First-principles data

isolated slab with 8 metal-atom layers built from bulk ferroelectric Pca21 HfO2 in the (011) orientation, polar axis c, with 2 H2O taken up on each face per 37 Å² cell by r2SCAN+rVV10 (remark: not checked against measurements; sensitive to the arrangement of H; the k-mesh can miss a band edge) → electron affinity E_vac − EC (bulk EC, surface with positive bound polarization charge) -0.32 eV, depth of the bulk conduction band minimum below the vacuum level of the negative polar face 2.12 eV
an extra Co atom in amorphous GeSe2, mean over cells' lowest sites by DD-PBE0 on r2SCAN geometries (remark: not checked against measurements; a learned potential made the glass; the guest binds to a flaw of the glass in some cells; charge or spin leaves the guest in some cells) → E(1−/0) - E_VBM 1.53 eV
3C-silicon carbide (space group F-43m), Ba_C defect, with the pure elements as reservoirs by r2SCAN with HSE06 band edges (remark: not converged with the cell's size; not checked against measurements) → formation energy with the Fermi level at midgap 10.83 eV, favoured charge state with the Fermi energy at the middle of the band gap 2 e
HCl adsorbed on Cu(111) by optB88-vdW//rev-vdW-DF2 (remark: the same calculation in rev-vdW-DF2 missed its lab check) → ΔE_ads (negative for stable adsorption) -0.22 eV
the reaction Al(EtCp)Cl* → AlCl* + (EtCp)* on Al-terminated RuAl(100) by optB88-vdW//rev-vdW-DF2 (remark: this method puts whole depositions too far uphill) → reaction energy at infinite separation of the adsorbed species 0.15 eV
the gas-phase dissociative electron attachment e⁻ + PH2(NMe2) → PH(NMe2)⁻ + H by ωB97M-V//ωB97X-D3(BJ) (remark: not checked against measurements) → 0 K thermochemical threshold energy 2.40 eV
one potassium atom on an unsupported 1T-PtSe2 monolayer with two selenium vacancies, one on each side, at the closest possible distance by HSE06+rVV10 on r2SCAN+rVV10 geometries (remark: the same calculation in r2SCAN+rVV10 missed its lab check) → binding strength at the deepest site, measured from the isolated atom (positive if bound) 3.21 eV, energy at the penetration transition state, referenced to the free atom -0.80 eV, relative energy of the deepest site (zero: adatom on pristine sheet) -1.28 eV, energy at the top of the pass-through path measured from the adatom state on the pristine monolayer 1.13 eV
non-crystalline In–Ga–Zn oxide with [In]:[Ga]:[Zn] = 3:1:2, Zn atom (neighbours O at 1.91, 1.99, 2.06 and 2.18 Å; nearest metal Zn at 2.67 Å; 2.04 Å from the defect) at an O vacancy (charge +2; the missing O was bonded to 1 In, 2 Ga and 1 Zn; nearest metals Zn at 2.0 Å, In at 2.1 Å, Ga at 2.2 Å, Ga at 2.3 Å and In at 3.7 Å) by r2SCAN (remark: not checked against measurements; a learned potential made the glass; includes a lasting rearrangement of the glass; without the cell's charged background, about 0.2 eV higher per unit of positive charge; with the core hole its sign may differ) → initial-state Zn 1s core-level binding energy shift relative to the Zn average in the defect-free film 0.34 eV, initial-state Zn 1s core-level binding energy shift relative to the same atom in the defect-free structure 0.43 eV